1. pseudomorphic W on bare MgO(100), 2 monolayers: r²SCAN+rVV10 WF 4.53 eV, closest film–substrate contact to O, first film layer 2.34 angstrom, Bader partial charge per atom in the first layer -0.04 e, absolute Hirshfeld spin moment per atom of the top layer 0.00 μB, εd − EF (top layer) -0.04 eV
2. tetragonal TaP (tantalum phosphide) (I41md), freestanding 0.66-nm-thick (100)-oriented thin film, 4-atomic-layer-thick film: PBEsol on rescaled r²SCAN geometries (remark: this method missed its lab check on elements' work functions) work function Φ 4.86 eV
3. an adlayer of EtCp on Rh(211), 1.78 nm² cell: rev-vdW-DF2 (remark: at best metastable in rev-vdW-DF2; a forced packing, past saturation) surface work function at 4.5 adsorbates/nm² 4.03 eV, layer-averaged Bader charge of the adsorbates at a surface density of 4.5 nm⁻² -0.24 e
4. adlayer of dmap on Al-terminated θ-CuAl2(001), 1.83 nm² cell, dmap: 1-dimethylamino-2-propoxide: rev-vdW-DF2 surface work function at 0.5 adsorbates/nm² 3.16 eV, layer-averaged Bader charge of the adsorbates at a surface density of 0.5 nm⁻² -1.04 e, surface work function at 1.1 adsorbates/nm² 2.50 eV, layer-averaged Bader charge of the adsorbates at a surface density of 1.1 nm⁻² -1.07 e, surface work function at 1.6 adsorbates/nm² 2.04 eV, layer-averaged Bader charge of the adsorbates at a surface density of 1.6 nm⁻² -1.10 e